First-principles data

triclinic AgCo₇ in P1, Au substitutional on Ag, 1-in-4 replacement / DFT-PBEsol / lattice parameter a: 2.531 Å / unit-cell parameter b: 4.362 Å / lattice parameter c: 8.514 Å / avg. dopant–NN distance (12 neighbors): 2.562 Å / ΔV/V (per-atom volumes): 0.302 %